Formula; Space group; System; Theory; Remark; Result
orthorhombic InTi2; Cmcm; -; DFT-PBEsol; -; electronic DOS in a window of about ±0.2 eV centered on the Fermi energy 1.034 states/eV per atom
tetragonal Au4Ca2GaZn3; P-4m2; -; DFT (LDA); doubtful; electronic DOS in a window of about ±0.2 eV centered on the Fermi energy 0.420 states/eV per atom
Hf3Pt2NiAl3; P-62m; +0.8% uniaxial strain along [0001]; DFT (LDA); -; "electronic DOS in a window of about ±0.2 eV centered on the Fermi energy 0.288 states/eV per atom; E(ε) − E(0) 0.465 meV/atom; uniaxial stress σ (positive in tension) 0.872 GPa"
tetragonal Ir3Ta; I4/mmm; -; DFT (r2SCAN); -; "electronic DOS in a window of about ±0.2 eV centered on the Fermi energy 0.513 states/eV per atom; G_VRH 209.8 GPa; isotropic Young's modulus in the Voigt–Reuss–Hill (VRH) scheme 523.6 GPa; elastic stiffness c11 545.1 GPa; elastic stiffness c12 256.9 GPa; elastic stiffness c13 233.6 GPa"